{"formula": "molybdenum (Mo)", "sg": "Im3̄m, no. 229", "case": "Si_Mo + H_i defect complex, 108-atom host supercell", "xc": "r²SCAN", "remark": "not checked against measurements; only an order of magnitude, with no vibrational entropy", "common logarithm of the equilibrium pair formation constant at 100 °C (pairs over the product of unbound solutes, each normalised per host atom, at infinite dilution)": 1.6, "common logarithm of the equilibrium pair formation constant at 400 °C (pairs over the product of unbound solutes, each normalised per host atom, at infinite dilution)": 1.4}
{"formula": "ruthenium (Ru)", "sg": "P6₃/mmc, no. 194", "case": "Mn_Ru + N_i defect complex, 96-atom host supercell", "xc": "RPBE on rescaled r2SCAN geometries", "remark": "not checked against measurements; the functionals find different magnetic states; only an order of magnitude, with no vibrational entropy", "common logarithm of the equilibrium pair formation constant at 100 °C (pairs over the product of unbound solutes, each normalised per host atom, at infinite dilution)": 7.8, "common logarithm of the equilibrium pair formation constant at 400 °C (pairs over the product of unbound solutes, each normalised per host atom, at infinite dilution)": 4.7}
{"formula": "silver (Ag)", "sg": "Fm3̄m, no. 225", "case": "pair of substitutional In and Ni atoms on the Ag sublattice, 108-atom host supercell", "xc": "PBEsol on rescaled r2SCAN geometries", "remark": "not checked against measurements; only an order of magnitude, with no vibrational entropy", "common logarithm of the equilibrium pair formation constant at 100 °C (pairs over the product of unbound solutes, each normalised per host atom, at infinite dilution)": 2.4, "common logarithm of the equilibrium pair formation constant at 400 °C (pairs over the product of unbound solutes, each normalised per host atom, at infinite dilution)": 1.9}